r²SCAN gives W-for-Ru substitution at the CSL interface of RuAl(110) and TiN(111) (Ti-terminated) (most stable solute position, Γ = 1/1.64 atoms/nm², 13:21 interface supercell, twisted by 11.3°, TiN lattice strained 1.7% and -1.2%) (remark: an idealized interface, with no sites tried inside the TiN) a shortest W-Ru distance from the solute of 2.50 Å, a shortest W-Al distance from the solute of 2.63 Å, a Bader charge of the W solute of -0.33 e and a Voronoi volume of the W solute of 14.3 Å³.